Computed values

We ran PBEsol on Ca<sub>4</sub>BiTe<sub>2</sub>Br [I4/mmm] and found that its θ<sub>D</sub> from the mean sound velocity is 228.1 K.
We ran HSE06 on Sn2GeSi [P3m1] and found that its θ<sub>D</sub> from the mean sound velocity is 290.2 K.
When VW3 [P4/mmm] is calculated with MACE-MPA-0 (machine-learned potential), the θ<sub>D</sub> from the mean sound velocity is 367.1 K.
When ScLuO<sub>3</sub> [P-6m2] is calculated with PBEsol, the θ<sub>D</sub> from the mean sound velocity is 433.5 K.